DFT results

hexagonal PdWP₂ (No. 194), using the NiWP₂ cell parameters / LDA / mean density of states in a window of roughly ±0.2 eV centred on E_F 0.233 states/eV per atom
cubic ScN / PBEsol / mean density of states in a window of roughly ±0.2 eV centred on E_F 0.030 states/eV per atom
RuCo2Ag (P3m1), at 9 GPa / PBEsol+SOC / mean density of states in a window of roughly ±0.2 eV centred on E_F 0.936 states/eV per atom / highest spin magnetic moment among all atomic sites 1.657 μ_B / max. abs. orbital moment on a single atom 0.093 μ_B
tetragonal PdNiGe (No. 129) / rev-vdW-DF2 / mean density of states in a window of roughly ±0.2 eV centred on E_F 0.170 states/eV per atom
monoclinic ordered InP₀.₂As₀.₄Sb₀.₄ (No. 12), [001]–[010] shear strain: +2.25% / r2SCAN / mean density of states in a window of roughly ±0.2 eV centred on E_F 0.467 states/eV per atom / strain energy E_s 1.078 meV per atom / shear stress 0.664 GPa
AgSc4Zr (P4/mmm) / optB88-vdW / mean density of states in a window of roughly ±0.2 eV centred on E_F 1.559 states/eV per atom
trigonal NiPtBi₂ (No. 164) / HSE06 / mean density of states in a window of roughly ±0.2 eV centred on E_F 0.468 states/eV per atom / mean Fermi speed 8.517 10⁵ m/s / modulus of rigidity (Hill average) 35.32 GPa / polycrystalline Young's modulus (Hill) 95.70 GPa / stiffness matrix element C11 149.3 GPa / stiffness matrix element C12 83.21 GPa
TaRhIr2 (P4/mmm) / r2SCAN / mean density of states in a window of roughly ±0.2 eV centred on E_F 0.355 states/eV per atom / mean Fermi speed 6.390 10⁵ m/s / modulus of rigidity (Hill average) 202.7 GPa / polycrystalline Young's modulus (Hill) 504.6 GPa / stiffness matrix element C11 536.1 GPa / stiffness matrix element C12 213.5 GPa